DFT results

C14H16N2O8Zn (space group P-1, #2), (010)-oriented surface, terminated by a half layer of H, with 2 H and O beneath, from the bulk band edges by DFT-HSE06 → electron affinity 3.20 eV
PZT 50/50 (space group R3m, #160), Ni interstitial defect (Ni_i) by r²SCAN with HSE06 band edges (remark: further charges may be stable) → unpaired electrons (charge +4) 0.00, unpaired electrons (charge +3) 1, unpaired electrons (charge +2) 0.00, unpaired electrons (charge +1) 1, unpaired electrons (charge 0) 0.00
In6LaNi3 (space group Pmmn, #59), (001)-oriented surface, La-terminated, with 2 In beneath and, on the other side, In-terminated, with 2 In beneath by DFT-r2SCAN → mean surface energy 1.02 J/m², mean tensile surface stress averaged over directions 1.0 N/m
AsMnV (space group P4/nmm, #129), (001)-oriented surface, Mn-terminated, with As beneath by DFT-r2SCAN → surface energy 0.93 J/m2